First-principles data

formula & system & functional & remark & ¹⁹⁷Au Fermi contact term a_iso [MHz] & ¹⁹⁷Au anisotropic hyperfine coupling b (A_∥ = a + 2b) [MHz] \\
\hline
cubic diamond (carbon) & substitutional Au dopant (AuC), charge -1, spin 1, about C3v symmetry, nucleus: Au with 6 C at 1.89 to 2.54 Å, part of the defect and with the most spin & DD-PBE0 on HSE06 geometries & transition-metal guests' couplings missed their lab check; the orbital term is left out, and may be large & -57.3 & -18.5 \\